Simulation summary

Q: What does HSE06 hybrid DFT give for Ir on Ge's site in rutile GeO2 (space group P42/mnm) (net spin 2 μB at charge +1 and 1 μB at charge 0)?
A: The trap level E$_{t}$ − E$_{v}$ (+/0) is 1.45 eV and the trap depth E$_{c}$ − E$_{t}$ (+/0) is 2.33 eV.

Task: estimate the PBEsol at r²SCAN's lattice result for Si on C's site next to vanadium (V, which isn't a vacancy) on Si's site in 4H-SiC (space group P63mc) (4H polytype, charge -1, C3v symmetry).
Answer: average distance between the defect Si atom and 3 neighboring Si atoms 2.191 Å

Task: estimate the harmonic transition-state theory on RPBE//rev-vdW-DF2 result for the reaction Co(acac)2* → Co(CH3C(O)CC(CH3)O)(acac)* + H* on Co/Si-terminated CoSi2(110) (acac: acetylacetonate).
Answer: base-10 logarithm of the forward reaction rate constant in s⁻¹ at 200 °C 1.7, base-10 logarithm of the forward reaction rate constant in s⁻¹ at 300 °C 3.8, base-10 logarithm of the forward reaction rate constant in s⁻¹ at 400 °C 5.4, log10(k$_{rev}$/s⁻¹) at 300 °C, per site at unit coverages 4.8 and log10 of the reactive sticking coefficient at 300 °C -15.7

Task: estimate the r2SCAN meta-GGA result for interstitial H at the (-111) twin boundary in monoclinic HfO2 (most stable site, charge +1, one solute atom per 1.32 nm²) (remark: no finite-size charge correction; the two grains differ in potential).
Answer: shortest H-O distance from the solute 1.00 Å, Bader charge of the H solute 0.62 e and volume of the Voronoi polyhedron around the H solute 7.7 Å^3

Q: What does r2SCAN meta-GGA give for one impact of a neutral 50 eV Ne atom on clean Si(100) surface with the p(2×2) buckled-dimer reconstruction (θ$_{i}$ = 0° from the normal, aim point 0.1 Å off the topmost Si, impact parameter b = 0.10 Å (top Si) and 1.82 Å (Si, 1.4 Å deep), T$_{slab}$ = 0 K, at peak projectile force F$_{max}$) (remark: not checked against measurements; the pseudopotentials make the closest collision's repulsion too low; one trajectory, not a mean)?
A: The P.E. w.r.t. the resting slab and a non-interacting projectile is 27.76 eV.

Task: estimate the optB88-vdW//rev-vdW-DF2 result for W(C$_{2}$H$_{4}$)Cl$_{5}$* dissociation into WCl$_{5}$* and C$_{2}$H$_{4}$* on W(110) (remark: the same calculation in rev-vdW-DF2 missed its lab check; the path may rise further; only an estimate, as no saddle converged).
Answer: E$_{a}$ from the adsorbed reactant 0.01 eV

Q: What does LC-ωPBE-D3(BJ)/SMD//B3LYP-D4 give for the cleavage of the Sc–O bond by H$_{2}$O$_{2}$ (O–O bond retained) in water for the Sc(OH)$_{2}$(H$_{2}$O)-OSc(OH)$_{2}$(H$_{2}$O) cluster model of Sc$_{2}$O$_{3}$ (3 additional explicit waters, etchant concentration 1 mol L⁻¹, via initial coordination of the entering ligand to the metal, not the lowest route located) (remark: this method missed its lab check; the metal has fewer neighbors than in many solids, so may react far more easily than its film; the metal may hold too few waters; ωB97M-V's barriers on metals are below measured ones; forms with a further bridge, which can be much lower, were left out)?
A: The largest free energy barrier at 25 °C measured from the reactants or any preceding minimum is 52.1 kJ mol⁻¹.

Q: What does transition-state theory with Eckart tunneling on r²SCAN-D4//ωB97X-D3(BJ) give for the gas-phase protolysis NiCp2 + CH3C(O)OH → Ni(CH3C(O)O)Cp + CpH (remark: the same calculation in ωB97M-V missed its lab check on rates)?
A: The log10 of the high-pressure-limit rate constant (cm³ molecule⁻¹ s⁻¹) at 100 °C is -20.5, the log10 of the high-pressure-limit rate constant (cm³ molecule⁻¹ s⁻¹) at 200 °C is -19.1, the log10 of the high-pressure-limit rate constant (cm³ molecule⁻¹ s⁻¹) at 300 °C is -18.2 and the log10 of the high-pressure-limit rate constant (cm³ molecule⁻¹ s⁻¹) at 400 °C is -17.5.

Q: What does optB88-vdW//rev-vdW-DF2 give for bond scission in CO$_{2}$* yielding CO* + O* on Si-terminated HfSi(210) (axes chosen so that b < c < a) (remark: not checked against measurements)?
A: The reaction energy with each species adsorbed separately is -1.11 eV.

Task: estimate the r²SCAN+rVV10 with HSE06 band edges result for P on Te's site in Bi3SbTe6 (space group R-3m) (an ordered alloy, on the 6c site with 3 Bi neighbours at a mean 3.07 Å, in the growth that favours it most, with chemical potentials relative to the elements of 0 eV for P and -0.22 eV for Te) (remark: not checked against measurements).
Answer: formation energy at the VBM for charge state +1 1.57 eV, formation energy at the VBM for charge state -1 1.17 eV and formation energy ΔE$_{f}$ with the Fermi level at the center of the bandgap 0.82 eV

Task: estimate the r²SCAN+rVV10 result for an O atom (in NO2; bonded to N, and to Cu of the surface; one of 2 alike) of reacted HNO3 (split into NO2 (on Cu) and OH (on Cu)) on clean Cu(111) (at a coverage of 1.14/nm²) (remark: other products may be lower).
Answer: oxygen–nitrogen bond length 1.25 Å, O–Cu(surf) bond length 2.00 Å and height h above the top non-H atom of the adsorbate-free slab 2.0 Å

Q: What does LAK on r²SCAN geometries give for an In atom (bonded to 5 O; to 6 O without the defect; 2.32 Å from the defect) at an O vacancy holding one H (charge -1; as H on metal; the missing O was bonded to 2 In, 1 Ga and 1 Zn; nearest metals Zn at 1.9 Å, In at 2.3 Å, In at 2.3 Å, Ga at 2.5 Å and In at 3.4 Å) in amorphous phase of In-Ga-Zn-O with 1:2:1 cation stoichiometry (remark: such values missed their lab check, which had only other elements; a learned potential made the glass; it may ionize in a larger cell; metals trap two of the electrons, and in HSE06 such forms are almost never as stable as charge +1; the sign means little, as η is near 1)?
A: The indium-115 quadrupolar coupling C_Q is 287 MHz.

Q: What does HSE06 on r²SCAN geometries give for a Ga atom (bonded to 5 O; to 4 O without the defect; 3.78 Å from the defect) at an O vacancy (charge 0; the missing O was bonded to 3 In and 1 Ga; nearest metals In at 1.5 Å, In at 2.4 Å, Ga at 2.5 Å, In at 2.6 Å and In at 2.8 Å) in a-In-Ga-O (cation ratio In:Ga = 3:1) (remark: such values missed their lab check; a learned potential made the glass; it may ionize in a larger cell; includes a lasting rearrangement of the glass)?
A: The ⁷¹Ga quadrupolar coupling constant C_Q is 21.7 MHz.

Task: estimate the r2SCAN meta-GGA result for amorphous indium zinc oxide (In:Zn = 2:1 in atomic ratio) with interstitial oxygen (site whose relaxed geometry at charge 0 is a peroxide anion, neighbors In at 2.11 and 2.23 Å for one O, Zn at 1.97 Å and In at 2.20 Å for its partner, E$_{F}$ at the bottom of the conduction band, ½O$_{2}$ as reference) (remark: a learned potential made the glass; not checked against measurements, and a related check on crystals missed; a single hole may be bound too weakly; one site in one model; includes a lasting rearrangement of the glass).
Answer: formation energy in charge state -1 -0.08 eV

Task: estimate the r2SCAN meta-GGA result for Hf on the Ti site (Hf$_\text{Ti}$) in TiN (space group Fm$\bar{3}$m) (remark: not checked against measurements).
Answer: dissolution energy of Hf with elemental bulk Hf and Ti as reference states 0.39 eV

Task: estimate the r²SCAN-D4//ωB97X-D3(BJ) result for the gas-phase dissociative electron attachment e⁻ + NbCl5(NMe3) → NbCl4(NMe3)⁻ + Cl (remark: not checked against measurements).
Answer: thermochemical onset at 0 K 0.87 eV

Task: estimate the DD-RSH-CAM result for Ti on the Zn site (Ti$_\text{Zn}$) in Zn$_{4}$SeS$_{3}$ (space group P$\bar{4}$3m) (alloy with an ordered atomic arrangement).
Answer: closest titanium–sulfur distance, charge state +2 2.28 Å, off-centre displacement of the Ti atom at charge +2 0.03 Å, closest titanium–sulfur distance, charge state +1 2.35 Å, off-centre displacement of the Ti atom at charge +1 0.06 Å, closest titanium–sulfur distance, charge state 0 2.43 Å and off-centre displacement of the Ti atom at charge 0 0.04 Å

Task: estimate the optB88-vdW//rev-vdW-DF2 result for CH$_{3}$OH* → CH$_{3}$O* + H* on Ru(10$\bar{1}$5) at a DMPD precoverage of 1.2 nm⁻² (1.69 nm² cell, dmpd: 2,4-dimethylpentadienyl) (remark: the same calculation in rev-vdW-DF2 missed its lab check on clean surfaces' barriers; the clean surface's cell may differ in width).
Answer: transition-state destabilization relative to the clean surface, both energies referenced to the gas (positive = less stable) 0.07 eV

Q: What does r2SCAN meta-GGA give for substitutional F at the O site in amorphous In$_{2}$O$_{3}$ (on a fourfold-coordinated O site with In neighbors at 2.12, 2.12, 2.18 and 2.25 Å in the defect-free host) (remark: a learned potential made the glass; not checked against measurements; one site in one model; one of its charges may have a lower form; the ion has left its site, so it's more like an interstitial near a neutral vacancy; in a larger cell the conduction band may take its electrons)?
A: The trap depth E$_{c}$ − E$_{t}$ (+/-) is -1.81 eV.

Task: estimate the HSE06 hybrid DFT result for Zn on the Ba site (Zn$_\text{Ba}$) in rhombohedral BaTiO$_{3}$ (remark: the carriers may be the host's own; a charge may not be stable; the host's gap is unsure).
Answer: trap level E$_{t}$ − E$_{v}$ (4+/3+) 0.38 eV, trap depth E$_{c}$ − E$_{t}$ (4+/3+) 3.78 eV, trap level E$_{t}$ − E$_{v}$ (3+/2+) 0.66 eV, trap depth E$_{c}$ − E$_{t}$ (3+/2+) 3.50 eV, trap level E$_{t}$ − E$_{v}$ (2+/0) 0.99 eV and trap depth E$_{c}$ − E$_{t}$ (2+/0) 3.17 eV

Task: estimate the HSE06 on r²SCAN geometries result for the 7 In atoms in amorphous In-Ga-Zn oxide (In:Ga:Zn = 1:3:6) (defect-free, quenched sample 5) (remark: such values missed their lab check, which had only other elements; a learned potential made the glass).
Answer: average magnitude of the ¹¹⁵In quadrupole coupling constant C_Q over all In atoms 217 MHz, mean absolute ¹¹⁵In quadrupolar coupling constant C_Q over the 3 sites coordinated by 5 O atoms 218 MHz and mean absolute ¹¹⁵In quadrupolar coupling constant C_Q over the 4 sites coordinated by 6 O atoms 216 MHz

Q: What does r2SCAN meta-GGA give for Na on the Dy site (Na$_\text{Dy}$) in cubic Dy$_{2}$O$_{3}$ (at the 8a Wyckoff position with 6 O nearest neighbours, average distance 2.28 Å)?
A: The closest sodium–oxygen distance, charge state -1 is 2.37 Å and the off-centre displacement of the Na atom at charge -1 is 0.10 Å.

Q: What does RPBE//rev-vdW-DF2 give for AlH(CH$_{3}$)* splitting into AlH* and CH$_{3}$* on the (110) facet of D0₂₃-ZrAl$_{3}$, Al-terminated?
A: The E$_{a}$ from the adsorbed reactant is 0.63 eV.

Q: What does DFT (PBEsol) give for the band of the symmetric C-H stretch of CH3 bonded to N (2 modes per cell) at the reacting site before the step O-H* + (O)2Hf(NEtMe)2* → (O)3Hf(NEtMe)* + HNEtMe (earlier: Hf(NEtMe)4 binds at O-H and loses NEtMe as HNEtMe, then the grafted group loses NEtMe as HNEtMe to another O-H) on amorphous SiO$_{2}$ surface with 4.1 OH groups per nm² (supercell cross-section 1.5 nm²) (remark: not checked against measurements; one small patch, and a learned potential made the glass; rough, from few k-points)?
A: The in-plane IR intensity per cell (x + y) is 74 km/mol.